Compound; Space group; System; Method; Remark; Result
PbTiO4; P4/nbm; -; r2SCAN+rVV10; -; E_form -1.98 eV per atom
Co(SO4)F; P-1; -; r2SCAN+U+rVV10; -; volume 11.6 A^3/atom
keutschite (AgCu2AsS4); -; -; r2SCAN+rVV10; -; "mass density 4.74 g/cm^3; energy relative to competing phases 26 meV per atom; cohesive energy 3.59 eV per atom"
Mg3NiFe2O4(BO3)2; Pbam; -; r2SCAN+U; -; incompressibility 174 GPa
HfTiMn3SiH3; P63mc; -; PBEsol; -; net magnetic moment μ 0.00 μB per atom
AcZr5Ga3; P6/mmm; -; r2SCAN; -; net magnetic moment μ 0.00 μB per atom
MoO; P41; -; r2SCAN; -; "mass density 7.82 g/cm^3; energy relative to competing phases 108 meV per atom; cohesive energy 5.71 eV per atom"
Sc3Se3S; P21/m; -; r2SCAN+rVV10; -; E_form -1.99 eV per atom
PbSiH3; P-3m1; -; r2SCAN+rVV10; -; "mass density 3.98 g/cm^3; energy relative to competing phases 145 meV per atom; cohesive energy 2.84 eV per atom; density of states at the Fermi energy 0.02 per eV per atom"
Bi2RuO7; C2/c; -; r2SCAN+rVV10; -; E_form -0.94 eV per atom
BaZnTi2N4; P213; -; r2SCAN+rVV10; -; "mass density 5.06 g/cm^3; energy relative to competing phases 34 meV per atom; cohesive energy 5.43 eV per atom"
LiBe4H5(BH4)4; P-4; -; r2SCAN; -; net magnetic moment μ 0.00 μB per atom
Nb2Fe; Cmmm; -; r2SCAN; -; E_form 0.02 eV per atom
B5C36N5; P1; -; diffusion Monte Carlo on cohesion (with LDA's fixed nodes); -; DMC cohesive energy 7.40 eV per atom
Ba2Sm2ZnMn2FeO10; P-4m2; -; a study of an altermagnet's splitting in HSE06 (with r2SCAN's k-mesh correction); from a coarse k-mesh; HSE06 mean altermagnetic band splitting 0.024 eV
GaO; P63/mmc; spin polarization neglected; r2SCAN; -; E_form -1.61 eV per atom
BaLaYHfO6(110) slab; P21; -; r2SCAN; -; surface energy per unit area 1.18 J/m2
(CH3F)2(Cl2); P21/c; -; HSE06; -; computed Eg 4.56 eV
Li2FeMoO4; I-4m2; -; r2SCAN+U; -; "shear modulus 91 GPa; E-modulus 222 GPa"
Ba3Mn4Cd2As4; I4/mmm; -; r2SCAN; -; "largest local moment 3.93 Bohr magnetons; μ0M 0.00 T; magnitude of the spin polarisation P at the Fermi energy 0.00 %; energy change from FM to the most stable non-FM ordering -378 meV per magnetic atom"
Pb3Se2Cl2; C2/m; -; r2SCAN+rVV10; -; "mass density 6.62 g/cm^3; energy relative to competing phases 71 meV per atom; cohesive energy 3.42 eV per atom"
MnAuNbS4; P4/nmm; -; r2SCAN+rVV10; -; "mass density 5.87 g/cm^3; energy relative to competing phases 275 meV per atom; cohesive energy 4.38 eV per atom; density of states at the Fermi energy 0.36 per eV per atom"
AgNbO3; C2/m; -; r2SCAN; -; incompressibility 66 GPa
Ba2Zn2Be2Mn2As2Te5(105) slab; I-4m2; -; r2SCAN+rVV10; -; surface energy per unit area 0.69 J/m2